{"formula": "tetragonal Mg₂Cd₃ZnSe₆", "sg": "P4̄m2", "xc": "GGA-PBEsol", "remark": "without LO-TO splitting", "highest optical phonon frequency at Γ [1/cm]": 320}
{"formula": "monoclinic Ba₄AsSe₂Br", "sg": "P2/m", "case": "keeping the Ba₄AsSe₂Cl lattice", "xc": "r²SCAN", "remark": "without LO-TO splitting", "highest optical phonon frequency at Γ [1/cm]": 145}